AgBiS2 (space group R-3m); r²SCAN+rVV10; ΔE_f -0.33 eV/atom [lab value: AgBiS2 (phase not stated): formation enthalpy -118.6 kJ/mol, or -0.3073 eV/atom (298 K, EMF)]
Na3PO2S2 (space group Cm); r²SCAN+rVV10; net magnetization 0.00 μB/atom
Ho2InSnGe (space group Cmmm); a learned potential, quasi-harmonic to first order, on a structure that the potential relaxed and DFT didn't; average linear thermal expansion coefficient at room temperature (machine-learning potential) 15.3 ppm/°C; average Grüneisen parameter at room temperature from a machine-learning potential 1.80; thermal pressure coefficient at room temperature from a machine-learning potential 3.03 MPa/K; lattice thermal expansion coefficient (1/a)(da/dT) at room temperature with an ML potential 22.0 ppm/°C; MLIP-predicted axial thermal expansion coefficient α_b at room temperature 23.8 ppm/°C; thermal expansion coefficient along the c axis at room temperature from a machine-learned potential 0.1 ppm/°C
La2NiN2 (space group I4/mmm), element: Ni; r²SCAN, with a core hole; mean Ni 2p3/2 BE (with core hole) 852.23 eV; largest Ni 2p3/2 core-level shift between any two sites 0.00 eV
HfZrO4 (space group P2_12_12); r2SCAN; mean atomic volume 12.4 Å³ per atom
TiSb2O5 (space group Imm2); r²SCAN+rVV10; ΔE_f -2.05 eV/atom
KSr3TaO6 (space group R-3c); r2SCAN; volumetric mass density 5.71 g/cm^3; formation energy with respect to competing phases 22 meV/atom; atomization energy per atom 5.81 eV/atom
CaGeO2(OH)2 (space group Fdd2); r²SCAN, static, by perturbation theory; powder-averaged static SHG coefficient 0.38 pm/V; maximum co-polarised NLO coefficient d in the static limit 0.55 pm/V
2H beta-GaSe; r²SCAN+D4; volumetric mass density 5.01 g/cm^3; formation energy with respect to competing phases -91 meV/atom [lab value: density 5.03 g/cm³ (hexagonal)]
ThCr2Si2-type BaCu2S2; an independent-particle absorption spectrum (r²SCAN+rVV10, shifted to HSE06's gap); birefringence at a wavelength of 589 nm 0.391; optical constant n at 589 nm 2.88; calculated absorption onset offset E_onset − E_g 0.00 eV
zircon-type BiVO4; r2SCAN; calculated minimum direct band gap 2.87 eV
CsC8 (space group P6/mmm); r2SCAN; volumetric mass density 2.96 g/cm^3; formation energy with respect to competing phases 5 meV/atom; atomization energy per atom 6.92 eV/atom; D(E_F) 0.22 per eV per atom
pyrophyllite (AlSi2O5(OH)) (space group P-1); r²SCAN+rVV10; volumetric mass density 2.88 g/cm^3; formation energy with respect to competing phases 4 meV/atom; atomization energy per atom 6.13 eV/atom [lab value: density 2.8 g/cm³ (pyrophyllite, specific gravity)]
Sc2PtAu (space group Fm-3m); r2SCAN; volumetric mass density 10.81 g/cm^3; formation energy with respect to competing phases 18 meV/atom; atomization energy per atom 5.36 eV/atom; D(E_F) 0.61 per eV per atom
Cs2HfF6 (space group Amm2); r2SCAN; high-frequency dielectric constant 2.29; wavenumber of the lowest optical phonon at the Γ point -79 1/cm; highest zone-centre phonon wavenumber with the longitudinal-optical (LO) correction 564 1/cm
NaCaBS3 (space group P-6); r²SCAN+rVV10; mean atomic volume 20.7 Å³ per atom